Calculated properties

* TaWS2Se2 (P-6m2): LDA (remark: doubtful: it includes the strain energy of another functional's geometry) ΔE_f -0.9 eV per atom
* TiPtPd2Si4 (Pm), -2% axial strain in the [010] direction: PBEsol maximum first-shell Si–neighbour separation r_max 2.694 Å, average Poisson strain 0.766 %
* Fe3Co2Mn (P-3m1): PBEsol mean density of states in a window of roughly ±0.2 eV centred on E_F 0.946 states/eV per atom, spin polarization near E_F 34.16 %, largest local spin magnetic moment μ_spin 2.653 μB
* Ni4Al2BiSb (Pm), +1% uniaxial strain along [001]: AM05 mean density of states in a window of roughly ±0.2 eV centred on E_F 0.490 states/eV per atom, E_strain 0.355 meV/atom, σ (uniaxial, tension positive) 0.752 GPa
* Pb4Zn4S7Se (Cm): HSE06@PBE calculated E_g 2.5 eV
* RbSbP2 (Fd-3m), on the lattice of CsSbP2: PBEsol mean density of states in a window of roughly ±0.2 eV centred on E_F 0.868 states/eV per atom
* AgNbS3 (R3c), +2.4% axial strain in the [1-100] direction: PBEsol average Poisson strain -0.997 %
* WMoS2Te2 (Cm), +1.5% biaxial strain in the (100) plane, other dimensions held: rev-vdW-DF2 m_e* 0.56 m_0
* Cr4C3N (Pm-3m): PBEsol (remark: not the ground state) C44 95.00 GPa, largest local spin magnetic moment μ_spin 1.471 μB
* CuSbCl4 (P2/m): LDA B_0 40 GPa
* PbTi2HfO6 (P4/mmm): PBEsol ΔE_f -2.5 eV per atom
* HfMoTe4, two-dimensional crystal, +0.8% equibiaxial in-plane strain: r2SCAN (remark: doubtful: the cells may differ in a second way, such as a distortion that only some of them made, so their differences needn't come from the stated change) E_strain -0.282 meV/atom, mean in-plane 2D stress (positive = tensile) 0.380 N/m
* Zr2S3Se, sheet: MACE-MPA-0 (machine-learned potential) ΔE_f -1.5 eV per atom
* In2SeS (P63mc): PBE+D3(BJ) lattice parameter a 3.944 Å, length of lattice vector c 16.42 Å, ρ_calc 5.113 g/cm^3, average nearest-neighbor distance 2.592 Å
* sodium ferrate (Na2FeO4) (Cmcm): HSE06 calculated E_g 2.9 eV
* Mn5InO7 (P6_3/mmc): r2SCAN total magnetic moment per atom 0.0 μB per atom